DFT results

compound, symmetry, method, Hill shear modulus [GPa], Young's modulus E in the Hill approximation [GPa], C11 [GPa], C12 [GPa], C13 [GPa], C33 [GPa]
WTaCSi, R3m, MACE-MPA-0 (machine-learned potential), 55.72, 150.4, 264.2, 107.8, 129.5, 239.9